Calculated properties

Calculations on amorphous Al52Hf48 oxide with r2SCAN with HSE06's shift (remark: a learned potential made the glass) yield a computed Tauc-plot optical bandgap of 5.75 eV and an optical constant n at 633 nm of 1.904.